First-principles data

Calculations on BaCu₂CdF₈ (I422, No. 97) with r²SCAN yield a theoretical least direct gap of 2.50 eV.
Calculations on ScAsO₄ (I4₁/a, No. 88) with HSE06 yield a theoretical least direct gap of 5.84 eV.
With HSE06, we obtain for CaFe2O4-type BaGd₂O₄ a theoretical least direct gap of 4.71 eV and a density of 7.58 g/cm³.
Calculations on PON (P2₁2₁2₁, No. 19) with HSE06 yield a theoretical least direct gap of 6.09 eV.
Calculations on vacancy-ordered double perovskite Rb2PdCl6 (Fm-3m) with HSE06 yield a theoretical least direct gap of 2.29 eV.
Calculations on KCuMoS₄ (P4/nbm, No. 125) with HSE06 yield a theoretical least direct gap of 2.06 eV.
Calculations on NaN3 (R-3m) with r²SCANh yield a theoretical least direct gap of 5.74 eV and a density of 1.89 g/cm³. When it is measured, the density is 1.846 g/cm³ (F5_1, trigonal).
Calculations on LiAlSiO₄ (C222₁, No. 20) with HSE06 yield a theoretical least direct gap of 6.95 eV.